Calculated properties

Q: What does DFT-HSE06 give for Cd3SbBr2Cl (Pm)?
A: The assured hole complexity factor calculated with the HSE06 hybrid functional is 3.2, the assured valence-band density of states effective mass at the HSE06 level is 0.78 m₀, the N_v*K* (electrons, HSE06) is 1, the HSE06 conduction-band effective mass in the light-mass direction is 0.21 m₀, the m_e* (HSE06, heaviest direction) is 0.29 m₀ and the smallest HSE06 direct gap between the first and second conduction bands near the band edge is 0.77 eV.